First-principles data

formula, symmetry, system, theory, result
kesterite Cu2ZnSnSe4, I-4, "Li substituting for Sn, 1 in 5", r2SCAN meta-GGA, lattice constant a 5.656 Å; unit-cell edge length c 11.40 Å; ⟨d⟩ from the doped site to its 4 NNs 2.505 Å; relative change in mean atomic volume -1.307 %
ThOI2, R3m, "yttrium-on-thorium substitution (Y_{Th}), 1 in 7", r²SCAN+D3(BJ), lattice constant a 3.998 Å; unit-cell edge length c 24.93 Å; ⟨d⟩ from the doped site to its 3 NNs 2.336 Å; relative change in mean atomic volume -0.688 %
AlGa4As5, Cm, "germanium-on-gallium substitution (Ge_{Ga}) (site 2 of 2), 1 in 12", r2SCAN meta-GGA, lattice constant a 6.954 Å; b lattice parameter 20.13 Å; unit-cell edge length c 4.025 Å; ⟨d⟩ from the doped site to its 4 NNs 2.512 Å; relative change in mean atomic volume 1.192 %
CaLaN4, C2, -, r2SCAN meta-GGA, lattice constant a 6.513 Å; b lattice parameter 4.039 Å; unit-cell edge length c 6.527 Å